| Compound | Space group | measured | Method | Heat of formation [eV per atom] |
|---|---|---|---|---|
| I4Si | Pa-3, No. 205 | formation enthalpy -189.53 kJ/mol (298.15 K, solution calorimetry) | HSE06 hybrid DFT | -0.5 |
| cubic perovskite CaO3Ti | - | CaO3Ti (β): formation enthalpy -1660.6 kJ/mol (298 K) | r2SCAN+rVV10 | -3.4 |
| B4K2O7 | P-1, No. 2 | B4K2O7 (phase not stated): formation enthalpy -796.9 kcal/mol (polycrystal, 298 K, solution calorimetry) | PET-OMATPES (a learned potential that was trained on r2SCAN), at its own relaxed structure and not DFT's | -2.6 |
| spinel CuRh2S4 | - | - | rVV10 | -0.5 |